{"compound": "full-Heusler Ni2HfSn", "space_group": "Fm-3m, #225", "system": "r2SCAN-relaxed structure", "method": "r2SCAN+SOC + Boltzmann transport with a constant mean free path", "remark": "the same calculation in r2SCAN missed its lab check", "initial slope dρ_H/dB of the ordinary Hall resistivity at 295 K (negative if electron-like) [×10⁻¹⁰ m³/C]": 3.19}
{"compound": "ZrCo3B2", "space_group": "P6/mmm, #191", "system": "r2SCAN-relaxed structure", "method": "r2SCAN + Boltzmann transport with a constant mean free path", "remark": "this method missed its lab check; the lattice has imaginary phonons at 295 K in one or more functionals; the mean Hall coefficient's sign depends on the scattering that is assumed; the bands' parts of the mean Hall coefficient nearly cancel, so unequal scattering could change even its sign; so anisotropic that a polycrystal's value can lie far from the mean", "low-field ordinary Hall constant at 295 K for a field applied along the a direction (positive if hole-like) [×10⁻¹⁰ m³/C]": 0.265, "RH (ordinary, B → 0, B ∥ c, T = 295 K, negative if electron-like) [×10⁻¹⁰ m³/C]": -0.808, "direction-averaged ordinary low-field Hall coefficient RH at 295 K (negative for electrons) [×10⁻¹⁰ m³/C]": -0.093}
{"compound": "Mo3CoB3", "space_group": "Cmcm, #63", "system": "relaxed using the r2SCAN functional, a the shortest axis and c the longest", "method": "r2SCAN + Boltzmann transport with a constant relaxation time", "remark": "this method missed its lab check on Hall coefficients for a constant mean free path; a component's sign depends on the scattering that is assumed", "low-field ordinary Hall constant at 295 K for a field applied along the a direction (positive if hole-like) [×10⁻¹⁰ m³/C]": 4.12, "low-field Hall coefficient R0 for H ∥ b at T = 295 K [×10⁻¹⁰ m³/C]": -0.808, "RH (ordinary, B → 0, B ∥ c, T = 295 K, negative if electron-like) [×10⁻¹⁰ m³/C]": -5.43, "direction-averaged ordinary low-field Hall coefficient RH at 295 K (negative for electrons) [×10⁻¹⁰ m³/C]": -0.704}
{"compound": "Ca4Rh3H12", "space_group": "Im-3m, #229", "system": "r2SCAN-relaxed structure", "method": "HSE06 + Boltzmann transport with a constant mean free path", "remark": "the same calculation in r2SCAN missed its lab check; the mean Hall coefficient's sign depends on the scattering that is assumed", "initial slope dρ_H/dB of the ordinary Hall resistivity at 295 K (negative if electron-like) [×10⁻¹⁰ m³/C]": -0.495}
{"compound": "HfIrSn", "space_group": "P-62m", "system": "r2SCAN structure", "method": "PBEsol + Boltzmann transport with a constant mean free path", "remark": "the same calculation in r2SCAN missed its lab check; so anisotropic that a polycrystal's value can lie far from the mean; numerically unsure, as it hardly conducts in one direction", "low-field ordinary Hall constant at 295 K for a field applied along the a direction (positive if hole-like) [×10⁻¹⁰ m³/C]": 17.9, "RH (ordinary, B → 0, B ∥ c, T = 295 K, negative if electron-like) [×10⁻¹⁰ m³/C]": 61.2, "direction-averaged ordinary low-field Hall coefficient RH at 295 K (negative for electrons) [×10⁻¹⁰ m³/C]": 32.3}
{"compound": "CsCl-type ruthenium monosilicide", "space_group": "Pm-3m, #221", "system": "r2SCAN-relaxed structure", "method": "HSE06 + Boltzmann transport with a constant mean free path", "remark": "the same calculation in r2SCAN missed its lab check; the mean Hall coefficient's sign depends on the scattering that is assumed", "initial slope dρ_H/dB of the ordinary Hall resistivity at 295 K (negative if electron-like) [×10⁻¹⁰ m³/C]": -2.05}
{"compound": "TiPt8", "space_group": "I4/mmm, #139", "system": "r2SCAN-relaxed structure", "method": "PBEsol + Boltzmann transport with a constant mean free path", "remark": "the same calculation in r2SCAN missed its lab check; the mean Hall coefficient's sign depends on the scattering that is assumed", "low-field ordinary Hall constant at 295 K for a field applied along the a direction (positive if hole-like) [×10⁻¹⁰ m³/C]": 0.105, "RH (ordinary, B → 0, B ∥ c, T = 295 K, negative if electron-like) [×10⁻¹⁰ m³/C]": 0.000, "direction-averaged ordinary low-field Hall coefficient RH at 295 K (negative for electrons) [×10⁻¹⁰ m³/C]": 0.070}
{"compound": "Ti2Ag", "space_group": "I4/mmm", "system": "r2SCAN structure", "method": "r2SCAN + Boltzmann transport with a constant mean free path", "remark": "this method missed its lab check", "low-field ordinary Hall constant at 295 K for a field applied along the a direction (positive if hole-like) [×10⁻¹⁰ m³/C]": 0.907, "RH (ordinary, B → 0, B ∥ c, T = 295 K, negative if electron-like) [×10⁻¹⁰ m³/C]": 1.95, "direction-averaged ordinary low-field Hall coefficient RH at 295 K (negative for electrons) [×10⁻¹⁰ m³/C]": 1.25}
{"compound": "LaPtGa", "space_group": "Pnma, #62", "system": "relaxed using the r2SCAN functional, b the shortest axis and c the longest", "method": "LAK + Boltzmann transport with a constant relaxation time", "remark": "the same calculation in r2SCAN missed its lab check on Hall coefficients for a constant mean free path; the mean Hall coefficient's sign depends on the scattering that is assumed", "low-field ordinary Hall constant at 295 K for a field applied along the a direction (positive if hole-like) [×10⁻¹⁰ m³/C]": 5.05, "low-field Hall coefficient R0 for H ∥ b at T = 295 K [×10⁻¹⁰ m³/C]": -2.93, "RH (ordinary, B → 0, B ∥ c, T = 295 K, negative if electron-like) [×10⁻¹⁰ m³/C]": 3.42, "direction-averaged ordinary low-field Hall coefficient RH at 295 K (negative for electrons) [×10⁻¹⁰ m³/C]": 1.85}
{"compound": "CrB-type SrGe", "space_group": "Cmcm", "system": "r2SCAN structure, axes c < a < b", "method": "r2SCAN + Boltzmann transport with a constant relaxation time", "remark": "this method missed its lab check on Hall coefficients for a constant mean free path; so anisotropic that a polycrystal's value can lie far from the mean", "low-field ordinary Hall constant at 295 K for a field applied along the a direction (positive if hole-like) [×10⁻¹⁰ m³/C]": -7.42, "low-field Hall coefficient R0 for H ∥ b at T = 295 K [×10⁻¹⁰ m³/C]": 12.3, "RH (ordinary, B → 0, B ∥ c, T = 295 K, negative if electron-like) [×10⁻¹⁰ m³/C]": -9.83, "direction-averaged ordinary low-field Hall coefficient RH at 295 K (negative for electrons) [×10⁻¹⁰ m³/C]": -1.64}
{"compound": "Y2Ni2Ga", "space_group": "Immm", "system": "r2SCAN structure, axes a < b < c", "method": "LAK + Boltzmann transport with a constant mean free path", "remark": "the same calculation in r2SCAN missed its lab check; a component's sign depends on the scattering that is assumed; so anisotropic that a polycrystal's value can lie far from the mean", "low-field ordinary Hall constant at 295 K for a field applied along the a direction (positive if hole-like) [×10⁻¹⁰ m³/C]": -0.540, "low-field Hall coefficient R0 for H ∥ b at T = 295 K [×10⁻¹⁰ m³/C]": 3.24, "RH (ordinary, B → 0, B ∥ c, T = 295 K, negative if electron-like) [×10⁻¹⁰ m³/C]": 4.96, "direction-averaged ordinary low-field Hall coefficient RH at 295 K (negative for electrons) [×10⁻¹⁰ m³/C]": 2.55}
{"compound": "Mo2CoB2", "space_group": "Immm", "system": "r2SCAN structure, axes a < b < c", "method": "r2SCAN + Boltzmann transport with a constant relaxation time", "remark": "this method missed its lab check on Hall coefficients for a constant mean free path", "low-field ordinary Hall constant at 295 K for a field applied along the a direction (positive if hole-like) [×10⁻¹⁰ m³/C]": 0.424, "low-field Hall coefficient R0 for H ∥ b at T = 295 K [×10⁻¹⁰ m³/C]": -1.18, "RH (ordinary, B → 0, B ∥ c, T = 295 K, negative if electron-like) [×10⁻¹⁰ m³/C]": 1.87, "direction-averaged ordinary low-field Hall coefficient RH at 295 K (negative for electrons) [×10⁻¹⁰ m³/C]": 0.370}
{"compound": "LuNiSn", "space_group": "Pnma, #62", "system": "relaxed using the r2SCAN functional, b the shortest axis and c the longest", "method": "HSE06 + Boltzmann transport with a constant relaxation time", "remark": "the same calculation in r2SCAN missed its lab check on Hall coefficients for a constant mean free path", "low-field ordinary Hall constant at 295 K for a field applied along the a direction (positive if hole-like) [×10⁻¹⁰ m³/C]": 6.98, "low-field Hall coefficient R0 for H ∥ b at T = 295 K [×10⁻¹⁰ m³/C]": -0.072, "RH (ordinary, B → 0, B ∥ c, T = 295 K, negative if electron-like) [×10⁻¹⁰ m³/C]": 2.63, "direction-averaged ordinary low-field Hall coefficient RH at 295 K (negative for electrons) [×10⁻¹⁰ m³/C]": 3.18}
{"compound": "Ta5B6", "space_group": "Cmmm, #65", "system": "relaxed using the r2SCAN functional, a the shortest axis and b the longest", "method": "r2SCAN + Boltzmann transport with a constant mean free path", "remark": "this method missed its lab check", "low-field ordinary Hall constant at 295 K for a field applied along the a direction (positive if hole-like) [×10⁻¹⁰ m³/C]": -5.17, "low-field Hall coefficient R0 for H ∥ b at T = 295 K [×10⁻¹⁰ m³/C]": -2.72, "RH (ordinary, B → 0, B ∥ c, T = 295 K, negative if electron-like) [×10⁻¹⁰ m³/C]": -0.611, "direction-averaged ordinary low-field Hall coefficient RH at 295 K (negative for electrons) [×10⁻¹⁰ m³/C]": -2.83}
{"compound": "LaOs2B2", "space_group": "Fddd, #70", "system": "relaxed using the r2SCAN functional, a the shortest axis and c the longest", "method": "LAK + Boltzmann transport with a constant relaxation time", "remark": "the same calculation in r2SCAN missed its lab check on Hall coefficients for a constant mean free path; the mean Hall coefficient's sign depends on the scattering that is assumed; so anisotropic that a polycrystal's value can lie far from the mean", "low-field ordinary Hall constant at 295 K for a field applied along the a direction (positive if hole-like) [×10⁻¹⁰ m³/C]": -3.79, "low-field Hall coefficient R0 for H ∥ b at T = 295 K [×10⁻¹⁰ m³/C]": -2.45, "RH (ordinary, B → 0, B ∥ c, T = 295 K, negative if electron-like) [×10⁻¹⁰ m³/C]": -0.475, "direction-averaged ordinary low-field Hall coefficient RH at 295 K (negative for electrons) [×10⁻¹⁰ m³/C]": -2.24}
{"compound": "Ca6Cu2Sn7", "space_group": "C2/m, #12", "system": "r2SCAN-relaxed structure, b < c < a", "method": "r2SCAN + Boltzmann transport with a constant relaxation time", "remark": "this method missed its lab check on Hall coefficients for a constant mean free path; so anisotropic that a polycrystal's value can lie far from the mean", "direction-averaged ordinary low-field Hall coefficient RH at 295 K (negative for electrons) [×10⁻¹⁰ m³/C]": 6.43}
{"compound": "Y4PtGa12", "space_group": "Im-3m, #229", "system": "r2SCAN-relaxed structure", "method": "r2SCAN + Boltzmann transport with a constant mean free path", "remark": "this method missed its lab check; the bands' parts of the mean Hall coefficient nearly cancel, so unequal scattering could change even its sign", "initial slope dρ_H/dB of the ordinary Hall resistivity at 295 K (negative if electron-like) [×10⁻¹⁰ m³/C]": 4.38}
{"compound": "Zr5Pd9P7", "space_group": "Amm2", "system": "r2SCAN structure, axes a < c < b", "method": "r2SCAN + Boltzmann transport with a constant relaxation time", "remark": "this method missed its lab check on Hall coefficients for a constant mean free path; a component's sign depends on the scattering that is assumed", "low-field ordinary Hall constant at 295 K for a field applied along the a direction (positive if hole-like) [×10⁻¹⁰ m³/C]": -2.40, "low-field Hall coefficient R0 for H ∥ b at T = 295 K [×10⁻¹⁰ m³/C]": -3.92, "RH (ordinary, B → 0, B ∥ c, T = 295 K, negative if electron-like) [×10⁻¹⁰ m³/C]": 50.1, "direction-averaged ordinary low-field Hall coefficient RH at 295 K (negative for electrons) [×10⁻¹⁰ m³/C]": 14.6}
{"compound": "LuRu", "space_group": "Pm-3m, #221", "system": "r2SCAN-relaxed structure", "method": "LAK + Boltzmann transport with a constant mean free path", "remark": "the same calculation in r2SCAN missed its lab check", "initial slope dρ_H/dB of the ordinary Hall resistivity at 295 K (negative if electron-like) [×10⁻¹⁰ m³/C]": 0.992}
{"compound": "LiBaGe2", "space_group": "Pnma", "system": "r2SCAN structure, axes b < a < c", "method": "r2SCAN + Boltzmann transport with a constant mean free path", "remark": "this method missed its lab check; the mean Hall coefficient's sign depends on the scattering that is assumed; so anisotropic that a polycrystal's value can lie far from the mean", "low-field ordinary Hall constant at 295 K for a field applied along the a direction (positive if hole-like) [×10⁻¹⁰ m³/C]": -5.26, "low-field Hall coefficient R0 for H ∥ b at T = 295 K [×10⁻¹⁰ m³/C]": -8.81, "RH (ordinary, B → 0, B ∥ c, T = 295 K, negative if electron-like) [×10⁻¹⁰ m³/C]": -0.242, "direction-averaged ordinary low-field Hall coefficient RH at 295 K (negative for electrons) [×10⁻¹⁰ m³/C]": -4.77}
{"compound": "CaPd5", "space_group": "P6/mmm, #191", "system": "r2SCAN-relaxed structure", "method": "PBEsol + Boltzmann transport with a constant relaxation time", "remark": "the same calculation in r2SCAN missed its lab check on Hall coefficients for a constant mean free path; the mean Hall coefficient's sign depends on the scattering that is assumed", "low-field ordinary Hall constant at 295 K for a field applied along the a direction (positive if hole-like) [×10⁻¹⁰ m³/C]": -0.686, "RH (ordinary, B → 0, B ∥ c, T = 295 K, negative if electron-like) [×10⁻¹⁰ m³/C]": 0.098, "direction-averaged ordinary low-field Hall coefficient RH at 295 K (negative for electrons) [×10⁻¹⁰ m³/C]": -0.425}
{"compound": "Hf2Cd", "space_group": "I4/mmm, #139", "system": "r2SCAN-relaxed structure", "method": "LAK + Boltzmann transport with a constant mean free path", "remark": "the same calculation in r2SCAN missed its lab check; a component's sign depends on the scattering that is assumed", "low-field ordinary Hall constant at 295 K for a field applied along the a direction (positive if hole-like) [×10⁻¹⁰ m³/C]": 10.5, "RH (ordinary, B → 0, B ∥ c, T = 295 K, negative if electron-like) [×10⁻¹⁰ m³/C]": -3.32, "direction-averaged ordinary low-field Hall coefficient RH at 295 K (negative for electrons) [×10⁻¹⁰ m³/C]": 5.92}
{"compound": "Rh5Ga2As", "space_group": "Pbam", "system": "r2SCAN structure, axes c < a < b", "method": "PBEsol + Boltzmann transport with a constant relaxation time", "remark": "the same calculation in r2SCAN missed its lab check on Hall coefficients for a constant mean free path", "low-field ordinary Hall constant at 295 K for a field applied along the a direction (positive if hole-like) [×10⁻¹⁰ m³/C]": 1.49, "low-field Hall coefficient R0 for H ∥ b at T = 295 K [×10⁻¹⁰ m³/C]": 2.42, "RH (ordinary, B → 0, B ∥ c, T = 295 K, negative if electron-like) [×10⁻¹⁰ m³/C]": 1.41, "direction-averaged ordinary low-field Hall coefficient RH at 295 K (negative for electrons) [×10⁻¹⁰ m³/C]": 1.77}
{"compound": "tungsten digermanide", "space_group": "Pnma, #62", "system": "relaxed using the r2SCAN functional, b the shortest axis and c the longest", "method": "HSE06 + Boltzmann transport with a constant relaxation time", "remark": "the same calculation in r2SCAN missed its lab check on Hall coefficients for a constant mean free path; a component's sign depends on the scattering that is assumed", "low-field ordinary Hall constant at 295 K for a field applied along the a direction (positive if hole-like) [×10⁻¹⁰ m³/C]": -2.14, "low-field Hall coefficient R0 for H ∥ b at T = 295 K [×10⁻¹⁰ m³/C]": -84.6, "RH (ordinary, B → 0, B ∥ c, T = 295 K, negative if electron-like) [×10⁻¹⁰ m³/C]": -73.1, "direction-averaged ordinary low-field Hall coefficient RH at 295 K (negative for electrons) [×10⁻¹⁰ m³/C]": -53.3}
{"compound": "Ca5Pd2", "space_group": "C2/c, #15", "system": "r2SCAN-relaxed structure, b < c < a", "method": "r2SCAN+SOC + Boltzmann transport with a constant relaxation time", "remark": "the same calculation in r2SCAN missed its lab check on Hall coefficients for a constant mean free path", "direction-averaged ordinary low-field Hall coefficient RH at 295 K (negative for electrons) [×10⁻¹⁰ m³/C]": -3.81}
{"compound": "C15 Al2La", "system": "r2SCAN-relaxed structure", "method": "PBEsol + Boltzmann transport with a constant relaxation time", "remark": "the same calculation in r2SCAN missed its lab check on Hall coefficients for a constant mean free path", "initial slope dρ_H/dB of the ordinary Hall resistivity at 295 K (negative if electron-like) [×10⁻¹⁰ m³/C]": 2.21}
{"compound": "Pt5AlP", "space_group": "P4/mmm", "system": "r2SCAN structure", "method": "PBEsol + Boltzmann transport with a constant relaxation time", "remark": "the same calculation in r2SCAN missed its lab check on Hall coefficients for a constant mean free path; a component's sign depends on the scattering that is assumed", "low-field ordinary Hall constant at 295 K for a field applied along the a direction (positive if hole-like) [×10⁻¹⁰ m³/C]": 11.8, "RH (ordinary, B → 0, B ∥ c, T = 295 K, negative if electron-like) [×10⁻¹⁰ m³/C]": 5.80, "direction-averaged ordinary low-field Hall coefficient RH at 295 K (negative for electrons) [×10⁻¹⁰ m³/C]": 9.80}
{"compound": "half-Heusler MgCuSb", "system": "r2SCAN-relaxed structure", "method": "LAK + Boltzmann transport with a constant relaxation time", "remark": "the same calculation in r2SCAN missed its lab check on Hall coefficients for a constant mean free path", "initial slope dρ_H/dB of the ordinary Hall resistivity at 295 K (negative if electron-like) [×10⁻¹⁰ m³/C]": 9.47}
{"compound": "Ba5Pb3", "space_group": "I4/mcm, #140", "system": "r2SCAN-relaxed structure", "method": "LAK + Boltzmann transport with a constant relaxation time", "remark": "the same calculation in r2SCAN missed its lab check on Hall coefficients for a constant mean free path; the structure isn't fully relaxed; so anisotropic that a polycrystal's value can lie far from the mean", "low-field ordinary Hall constant at 295 K for a field applied along the a direction (positive if hole-like) [×10⁻¹⁰ m³/C]": -72.3, "RH (ordinary, B → 0, B ∥ c, T = 295 K, negative if electron-like) [×10⁻¹⁰ m³/C]": 96.1, "direction-averaged ordinary low-field Hall coefficient RH at 295 K (negative for electrons) [×10⁻¹⁰ m³/C]": -16.2}
{"compound": "tin monophosphide", "space_group": "I4mm, #107", "system": "r2SCAN-relaxed structure", "method": "HSE06 + Boltzmann transport with a constant mean free path", "remark": "the same calculation in r2SCAN missed its lab check; so anisotropic that a polycrystal's value can lie far from the mean", "low-field ordinary Hall constant at 295 K for a field applied along the a direction (positive if hole-like) [×10⁻¹⁰ m³/C]": -2.97, "RH (ordinary, B → 0, B ∥ c, T = 295 K, negative if electron-like) [×10⁻¹⁰ m³/C]": -2.79, "direction-averaged ordinary low-field Hall coefficient RH at 295 K (negative for electrons) [×10⁻¹⁰ m³/C]": -2.91}
{"compound": "Ni2TiSn", "space_group": "Fm-3m, #225", "system": "r2SCAN-relaxed structure", "method": "LAK + Boltzmann transport with a constant relaxation time", "remark": "the same calculation in r2SCAN missed its lab check on Hall coefficients for a constant mean free path; the lattice has imaginary phonons at 295 K in one or more functionals", "initial slope dρ_H/dB of the ordinary Hall resistivity at 295 K (negative if electron-like) [×10⁻¹⁰ m³/C]": 2.04}
{"compound": "OsAl", "space_group": "Pm-3m", "system": "r2SCAN structure", "method": "LAK + Boltzmann transport with a constant mean free path", "remark": "the same calculation in r2SCAN missed its lab check", "initial slope dρ_H/dB of the ordinary Hall resistivity at 295 K (negative if electron-like) [×10⁻¹⁰ m³/C]": 1.34}